Calculated properties

Within HISS, In_As near the HfO2/InAs(001) interface with In termination of the InAs (1.1 Å into the InAs from interface 2, the lower cation-terminated (001) face of InAs against HfO2, at a site bonded to 4 In) (remark: one site in one model; shallow levels aren't counted; includes a wider rearrangement of the stack) is found to have a stable charge state at the VBM of InAs of 4 e and a q (E_F at InAs CBM) of 0.00 e.
the arsenic vacancy near the interface between Al2O3 and In-terminated InAs(001) (InAs side of interface 1 (upper cation-terminated (001) face, against Al2O3), 5.1 Å deep, coordinated by 4 In) was studied in TASK (remark: one site in one model; shallow levels aren't counted), where its stable charge state at the VBM of InAs equals 1 e and its q (E_F at InAs CBM) equals -1 e.